DFT results

Formula	Symmetry	Case	Method	Remark	Result
bare Ru(0001)	-	surface Ru atom (bonded to 9 Ru, and to 2 C and Ru of the adsorbate; 0.1 Å above the adsorbate-free surface's top heavy atom) beside intact adsorbed (benzene)(1,3-cyclohexadiene)ruthenium, coverage 0.99 per nm²	r²SCAN on r²SCAN+rVV10 geometries	partly dissociated, with a bond stretched by over 18%; at best metastable, as a reacted form is lower	Bader charge of Ru (ground state) 0.07 e; Bader charge of Ru (with the core hole, counting its charge) -0.22 e
bare RuAl(110)	-	surface Ru atom (bonded to H, 6 Al and 4 Ru, and to C of the adsorbate; 0.1 Å above the adsorbate-free surface's top heavy atom) beside reacted SiHMe3 (split into C2H6Si (on Ru), H (on Ru) and CH3 (on Ru)), coverage 1.00 per nm²	r²SCAN on r²SCAN+rVV10 geometries	other products may be lower	Bader charge of Ru (ground state) -1.62 e; Bader charge of Ru (with the core hole, counting its charge) -1.49 e
additional ruthenium atom in the amorphous Ru46W28N26 matrix	-	largest-void insertion with ionic relaxation, mean of the per-site values	DFT (r2SCAN)	a learned potential made the glass	Bader charge of Ru (at rest) 0.26 e; Bader volume of Ru (at rest) 14.6 Å³; magnetic moment of Ru (at rest) 0.0 μB; distance from Ru to its nearest atom (at rest) 2.03 Å
tungsten mononitride (WN)	No. 221	migration of the ruthenium interstitial	DFT (r2SCAN)	-	Bader charge of Ru (at the transition state) 0.54 e; magnetic moment of Ru (at the transition state) 0.0 μB; relaxation volume (at the transition state) 12.3 Å³; shortest Ru-N distance (at the transition state) 2.08 Å; shortest Ru-W distance (at the transition state) 2.69 Å
an extra Ru atom in amorphous NbN	-	relaxed from the largest voids, mean over sites	DFT (r2SCAN)	a learned potential made the glass	Bader charge of Ru (at rest) -0.09 e; Bader volume of Ru (at rest) 16.8 Å³; magnetic moment of Ru (at rest) 0.0 μB; distance from Ru to its nearest atom (at rest) 2.08 Å
additional ruthenium atom in the amorphous Ga2O3 matrix	-	q = -1, average of the lowest-energy sites of the cells	DFT (r2SCAN)	a learned potential made the glass; charge or spin leaves the guest in some cells	Bader charge of Ru 0.70 e; net spin moment 1 μB
Ru (single atom) / free-standing pristine 1L 1T-SnS2	-	adsorbed state, relaxed	r²SCAN+rVV10	-	Bader charge of Ru 0.37 e; Hirshfeld moment of Ru 0.00 μB; net spin moment 0 μB; shortest Ru-S distance 2.21 Å; shortest Ru-Sn distance 2.47 Å